First-principles data

HSE06 ΔSCF on r²SCAN geometries gives an In atom (with a share of the trapped electrons; neighbours O at 2.09, 2.13 and 2.36 Å; nearest metal In at 2.74 Å; 2.5 Å from the defect) at an O vacancy holding one H (charge -1; as H on metal; the missing O was bonded to 2 In and 2 Zn; nearest metals Zn at 1.9 Å, In at 2.0 Å, In at 2.5 Å, Zn at 2.8 Å and In at 3.5 Å) in InGaZnO4 (amorphous, quench rate = 270 K/ps) (remark: not checked against measurements; a learned potential made the glass; metals trap two of the electrons, and in HSE06 such forms are almost never as stable as charge +1; includes a lasting rearrangement of the glass; without the cell's charged background, about 0.2 eV higher per unit of positive charge) a XPS chemical shift ΔEb of the In 3d level relative to its mean in the defect-free film of -0.06 eV. r²SCAN ΔSCF gives an In atom (neighbours O at 2.05, 2.07, 2.09 and 2.11 Å; H at 1.93 Å; nearest metal Zn at 3.11 Å; 1.93 Å from the defect) at interstitial H (charge -1; as H on metal; nearest metals In at 1.9 Å, In at 2.3 Å, Zn at 2.6 Å, Zn at 2.9 Å and In at 3.2 Å) in amorphous indium zinc oxide with an atomic In:Zn ratio of 5:1 (remark: not checked against measurements; a learned potential made the glass; usually not the lowest form at this charge; without the cell's charged background, about 0.2 eV higher per unit of positive charge) a XPS chemical shift ΔEb of the In 3d level relative to its mean in the defect-free film of -0.77 eV. HSE06 ΔSCF on r²SCAN geometries predicts that Hg(In) in c-In2O3 (charge +1, on the In site with 6 O at 2.13 to 2.23 Å, atom: In with 6 O at 2.11 to 2.27 Å, 3.4 Å from the defect) (remark: such values missed their lab check, which had only other elements) has an In 3d binding energy shift with respect to the corresponding site in the pristine bulk of 0.52 eV and an In 3d BE shift referenced to the mean over In sites in the pristine host of 0.53 eV. HSE06 ΔSCF on r²SCAN geometries predicts that an In atom (neighbours O at 2.09, 2.12, 2.17, 2.19, 2.35 and 2.46 Å; nearest metal Zn at 2.97 Å; 3.96 Å from the defect) at interstitial H (charge +1; as a hydroxyl; nearest metals Zn at 2.4 Å, Ga at 2.5 Å, Zn at 2.7 Å, Zn at 2.7 Å and Zn at 2.7 Å) in amorphous In-Ga-Zn-O (In:Ga:Zn = 1:1:4) (remark: not checked against measurements; a learned potential made the glass; includes a lasting rearrangement of the glass; without the cell's charged background, about 0.2 eV higher per unit of positive charge) has a XPS chemical shift ΔEb of the In 3d level relative to its mean in the defect-free film of 0.16 eV. LAK ΔSCF on r²SCAN geometries predicts that an In atom (with a share of the trapped electrons; neighbours O at 2.21, 2.22, 2.25 and 2.36 Å; nearest metal Zn at 2.72 Å; 1.84 Å from the defect) at an O vacancy holding one H (charge -1; as H on metal; the missing O was bonded to 3 In and 1 Zn; nearest metals Zn at 1.8 Å, In at 1.8 Å, In at 2.2 Å, Zn at 2.9 Å and In at 3.2 Å) in amorphous indium zinc oxide with an atomic In:Zn ratio of 2:1 (remark: not checked against measurements; a learned potential made the glass; it may ionize in a larger cell; metals trap two of the electrons, and in HSE06 such forms are almost never as stable as charge +1; without the cell's charged background, about 0.2 eV higher per unit of positive charge) has a XPS chemical shift ΔEb of the In 3d level relative to its mean in the defect-free film of -0.21 eV. PBEsol ΔSCF on r²SCAN geometries predicts that a vacancy of In next to a vacancy of P in zinc-blende InP (F-43m) (charge 0, atom: In with 3 P at 2.49 to 2.52 Å, 3.1 Å from the defect) (remark: such values missed their lab check, which had only other elements; one k-point can split like atoms by about 0.3 eV; less sure, as charge may have moved towards the hole) has a binding-energy shift of the In 3d photoemission peak from its position in the defect-free material of 0.62 eV. PBEsol ΔSCF on HSE06 geometries gives an In atom (bonded to 5 O at 2.07 to 2.21 Å; 2.6 Å from the defect's centre; 4.5 Å into the amorphous InGaZnO4 from the interface) at an O vacancy (charge +2; 5.2 Å into the amorphous InGaZnO4 from the interface) in a stack of amorphous HfO2 on amorphous InGaZnO4 (remark: atoms' shifts narrowly missed their lab check; one small model of the interface; includes a wider rearrangement of the stack; atoms move off their sites) an In 3d BE shift vs. the same atom without the defect of 0.48 eV, an initial-state In 3d binding energy shift relative to the same atom in the defect-free structure of 0.53 eV and a contribution of final-state screening to the indium 3d XPS shift compared with the same atom without the defect of -0.05 eV. r²SCAN ΔSCF predicts that an In atom (neighbours O at 2.09, 2.14, 2.14, 2.18, 2.34 and 2.48 Å; nearest metal Zn at 2.98 Å) in amorphous In-Zn oxide (In:Zn = 1:1) (defect-free, quenched sample 2) (remark: not checked against measurements; a learned potential made the glass) has a XPS chemical shift ΔEb of the In 3d level relative to its mean in the defect-free film of -0.24 eV. r²SCAN ΔSCF predicts that the Te(Si)–In(Si) center in c-Si (charge +1, atom: In with 3 Si at 2.49 Å and 1 Te at 2.85 Å, part of the defect) (remark: such values missed their lab check, which had only other elements; one k-point can split like atoms by about 0.3 eV) has a ΔEB(In 3d) relative to In_Si (q = -1) of 1.16 eV, an initial-state term of ΔEB(In 3d) (reference: In on the Si site, defect charge -1) of 1.07 eV and an In 3d XPS shift due to final-state effects (referenced to indium substituting for silicon in the -1 charge state) of 0.09 eV. LAK ΔSCF on r²SCAN geometries gives an In atom (with a share of the trapped electrons; neighbours O at 2.16, 2.18, 2.24 and 2.43 Å; nearest metal Zn at 2.60 Å; 5.08 Å from the defect) at interstitial H (charge -1; as a hydroxyl; nearest metals Zn at 2.4 Å, Ga at 2.4 Å, Zn at 2.6 Å, Ga at 2.9 Å and Zn at 3.2 Å) in amorphous In-Ga-Zn-O (In:Ga:Zn = 1:3:6) (remark: not checked against measurements; a learned potential made the glass; it may ionize in a larger cell; metals trap two of the electrons, and in HSE06 such forms are almost never as stable as charge +1; without the cell's charged background, about 0.2 eV higher per unit of positive charge) a XPS chemical shift ΔEb of the In 3d level relative to its mean in the defect-free film of -0.68 eV. HSE06 ΔSCF on r²SCAN geometries predicts that an In atom (neighbours O at 2.05, 2.07, 2.19, 2.19 and 2.35 Å; nearest metal In at 3.21 Å; 2.08 Å from the defect) at an O vacancy (charge +2; the missing O was bonded to 1 In and 2 Ga; nearest metals In at 2.1 Å, Ga at 2.6 Å, Ga at 2.7 Å, Zn at 3.2 Å and In at 3.3 Å) in amorphous In-Ga-Zn oxide (In:Ga:Zn = 2:1:1) (remark: not checked against measurements; a learned potential made the glass; without the cell's charged background, about 0.2 eV higher per unit of positive charge) has a XPS chemical shift ΔEb of the In 3d level relative to its mean in the defect-free film of 0.78 eV. LAK ΔSCF on r²SCAN geometries predicts that an In atom (neighbours O at 2.09, 2.10, 2.16, 2.17, 2.37 and 2.41 Å; nearest metal Ga at 3.14 Å; 2.84 Å from the defect) at interstitial H (charge +1; as a hydroxyl; nearest metals Ga at 2.7 Å, In at 2.8 Å, In at 2.8 Å, In at 2.8 Å and Zn at 2.9 Å) in amorphous In-Ga-Zn-O (In:Ga:Zn = 3:1:2) (remark: not checked against measurements; a learned potential made the glass; includes a lasting rearrangement of the glass; without the cell's charged background, about 0.2 eV higher per unit of positive charge) has a XPS chemical shift ΔEb of the In 3d level relative to its mean in the defect-free film of 0.26 eV. r²SCAN ΔSCF predicts that an In atom (neighbours O at 2.03, 2.06, 2.08 and 2.08 Å; nearest metal Zn at 3.03 Å) in amorphous In-Ga-Zn-O (In:Ga:Zn = 2:1:2) (pristine structure from quench run 4) (remark: not checked against measurements; a learned potential made the glass) has a XPS chemical shift ΔEb of the In 3d level relative to its mean in the defect-free film of 0.15 eV. LAK ΔSCF on r²SCAN geometries gives an In atom (neighbours O at 2.05, 2.12, 2.15, 2.15 and 2.19 Å; nearest metal In at 3.03 Å) in amorphous In-Ga-Zn-O (In:Ga:Zn = 4:1:1) (pristine structure from quench run 4) (remark: not checked against measurements; a learned potential made the glass) a XPS chemical shift ΔEb of the In 3d level relative to its mean in the defect-free film of 0.07 eV. HSE06 ΔSCF on r²SCAN geometries predicts that an In atom (neighbours O at 2.12, 2.13, 2.15, 2.22 and 2.26 Å; H at 1.83 Å; nearest metal Ga at 3.06 Å; 1.83 Å from the defect) at interstitial H (charge -1; as H on metal; nearest metals In at 1.8 Å, Ga at 2.3 Å, Ga at 2.9 Å, In at 3.0 Å and Ga at 3.2 Å) in amorphous indium gallium oxide with an atomic In:Ga ratio of 1:1 (remark: not checked against measurements; a learned potential made the glass; usually not the lowest form at this charge; without the cell's charged background, about 0.2 eV higher per unit of positive charge) has a XPS chemical shift ΔEb of the In 3d level relative to its mean in the defect-free film of -0.84 eV. LAK ΔSCF on r²SCAN geometries gives an In atom (neighbours O at 2.08, 2.10, 2.10, 2.16, 2.22 and 2.48 Å; nearest metal In at 3.20 Å) in amorphous In-Ga-Zn-O (In:Ga:Zn = 1:2:1) (pristine structure from quench run 4) (remark: not checked against measurements; a learned potential made the glass) a XPS chemical shift ΔEb of the In 3d level relative to its mean in the defect-free film of -0.32 eV. PBEsol ΔSCF on HSE06 geometries predicts that an In atom (bonded to 3 As at 2.57 to 2.58 Å; 3.1 Å from the defect's centre; 3.7 Å into the In0.5Ga0.5As from the interface) at an As vacancy (charge +1; 1.9 Å into the In0.5Ga0.5As from the interface) in a stack of Al2O3/cation-terminated In0.5Ga0.5As(001) (remark: atoms' shifts narrowly missed their lab check; one small model of the interface; the alloy is an ordered stand-in; not converged with the cell's size) has an In 3d BE shift vs. the same atom without the defect of 0.44 eV and an initial-state In 3d binding energy shift relative to the same atom in the defect-free structure of 0.49 eV. HSE06 ΔSCF on r²SCAN geometries gives an In atom (neighbours O at 2.08, 2.12, 2.17 and 2.42 Å; H at 1.73 Å; nearest metal Zn at 3.05 Å; 1.73 Å from the defect) at an O vacancy holding two H (charge 0; as two H on metals; the missing O was bonded to 3 In and 1 Zn; nearest metals In at 2.1 Å, Zn at 2.3 Å, In at 2.5 Å, In at 2.6 Å and Zn at 3.4 Å) in amorphous In-Ga-Zn-O (In:Ga:Zn = 1:1:2) (remark: not checked against measurements; a learned potential made the glass; includes a lasting rearrangement of the glass) a XPS chemical shift ΔEb of the In 3d level relative to its mean in the defect-free film of 0.34 eV. LAK ΔSCF on r²SCAN geometries predicts that an In atom (neighbours O at 2.07, 2.13, 2.19, 2.20 and 2.25 Å; H at 1.85 Å; nearest metal In at 3.13 Å; 1.85 Å from the defect) at interstitial H (charge -1; as H on metal; nearest metals In at 1.9 Å, Ga at 2.4 Å, In at 2.6 Å, Ga at 2.9 Å and In at 3.0 Å) in amorphous indium gallium oxide with an atomic In:Ga ratio of 2:1 (remark: not checked against measurements; a learned potential made the glass; usually not the lowest form at this charge; without the cell's charged background, about 0.2 eV higher per unit of positive charge) has a XPS chemical shift ΔEb of the In 3d level relative to its mean in the defect-free film of -0.70 eV. LAK ΔSCF on r²SCAN geometries predicts that an In atom (with a share of the trapped electrons; neighbours O at 2.11, 2.13, 2.14, 2.22 and 2.39 Å; nearest metal In at 2.99 Å; 2.27 Å from the defect) at an O vacancy (charge 0; the missing O was bonded to 3 In and 1 Zn; nearest metals In at 1.9 Å, In at 2.2 Å, Zn at 2.3 Å, In at 2.3 Å and Zn at 3.2 Å) in amorphous In-Ga-Zn oxide (In:Ga:Zn = 4:2:3) (remark: not checked against measurements; a learned potential made the glass; it may ionize in a larger cell) has a XPS chemical shift ΔEb of the In 3d level relative to its mean in the defect-free film of -0.33 eV. HSE06 ΔSCF on r²SCAN geometries gives an In atom (with a share of the trapped electrons; neighbours O at 2.21, 2.28, 2.32 and 2.48 Å; nearest metal Ga at 2.95 Å; 1.77 Å from the defect) at an O vacancy (charge 0; the missing O was bonded to 2 In and 2 Ga; nearest metals Ga at 1.8 Å, In at 1.8 Å, Ga at 2.2 Å, In at 2.8 Å and Ga at 3.5 Å) in amorphous indium gallium oxide with an atomic In:Ga ratio of 1:2 (remark: not checked against measurements; a learned potential made the glass; includes a lasting rearrangement of the glass) a XPS chemical shift ΔEb of the In 3d level relative to its mean in the defect-free film of -0.81 eV. LAK ΔSCF on r²SCAN geometries predicts that an In atom (neighbours O at 2.05, 2.10, 2.10, 2.15 and 2.17 Å; nearest metal Ga at 3.00 Å) in amorphous In-Ga-Zn-O (In:Ga:Zn = 5:1:3) (pristine structure from quench run 3) (remark: not checked against measurements; a learned potential made the glass) has a XPS chemical shift ΔEb of the In 3d level relative to its mean in the defect-free film of -0.17 eV. HSE06 ΔSCF gives an In atom (bonded to 6 O at 2.13 to 2.31 Å; 6.2 Å into the amorphous InGaZn4O7 from the interface) in a stack of amorphous Al2O3 on an amorphous InGaZn4O7 substrate (remark: atoms' shifts narrowly missed their lab check; one small model of the interface) a ΔBE(In 3d) vs. the amorphous InGaZn4O7 interior mean of -0.30 eV. r²SCAN ΔSCF predicts that an In atom (with a share of the trapped electrons; neighbours O at 2.10, 2.12, 2.21, 2.30 and 2.40 Å; nearest metal In at 2.80 Å; 2.69 Å from the defect) at interstitial H (charge -1; as a hydroxyl; nearest metals In at 2.7 Å, In at 2.7 Å, In at 2.7 Å, In at 2.8 Å and In at 2.9 Å) in amorphous indium gallium oxide with an atomic In:Ga ratio of 3:1 (remark: not checked against measurements; a learned potential made the glass; it may ionize in a larger cell; metals trap two of the electrons, and in HSE06 such forms are almost never as stable as charge +1; without the cell's charged background, about 0.2 eV higher per unit of positive charge) has a XPS chemical shift ΔEb of the In 3d level relative to its mean in the defect-free film of -0.81 eV. r²SCAN ΔSCF gives an In atom (with a share of the trapped electrons; neighbours O at 2.08, 2.11 and 2.17 Å; nearest metal In at 2.69 Å; 2.64 Å from the defect) at an O vacancy holding one H (charge -1; as H on metal; the missing O was bonded to 3 In; nearest metals In at 2.1 Å, In at 2.2 Å, In at 2.3 Å, In at 2.6 Å and In at 3.6 Å) in amorphous In-Ga-Zn oxide (In:Ga:Zn = 10:1:1) (remark: not checked against measurements; a learned potential made the glass; it may ionize in a larger cell; metals trap two of the electrons, and in HSE06 such forms are almost never as stable as charge +1; without the cell's charged background, about 0.2 eV higher per unit of positive charge) a XPS chemical shift ΔEb of the In 3d level relative to its mean in the defect-free film of -0.12 eV. LAK ΔSCF on r²SCAN geometries gives an In atom (with a share of the trapped electrons; neighbours O at 2.14, 2.17, 2.19 and 2.46 Å; nearest metal Zn at 2.54 Å; 1.52 Å from the defect) at an O vacancy (charge 0; the missing O was bonded to 1 In and 3 Zn; nearest metals In at 1.5 Å, Zn at 1.5 Å, Zn at 2.4 Å, Zn at 2.9 Å and In at 3.5 Å) in amorphous In-Ga-Zn-O (In:Ga:Zn = 5:1:6) (remark: not checked against measurements; a learned potential made the glass; it may ionize in a larger cell) a XPS chemical shift ΔEb of the In 3d level relative to its mean in the defect-free film of -0.54 eV. HSE06 ΔSCF on r²SCAN geometries gives an In atom (with a share of the trapped electrons; neighbours O at 2.21, 2.24, 2.30, 2.47 and 2.63 Å; nearest metal Zn at 2.73 Å; 3.31 Å from the defect) at interstitial H (charge -1; as a hydroxyl; nearest metals Ga at 2.3 Å, Ga at 2.8 Å, In at 2.9 Å, Zn at 2.9 Å and In at 3.3 Å) in amorphous In-Ga-Zn oxide (In:Ga:Zn = 2:2:1) (remark: not checked against measurements; a learned potential made the glass; metals trap two of the electrons, and in HSE06 such forms are almost never as stable as charge +1; includes a lasting rearrangement of the glass; without the cell's charged background, about 0.2 eV higher per unit of positive charge) a XPS chemical shift ΔEb of the In 3d level relative to its mean in the defect-free film of -0.76 eV.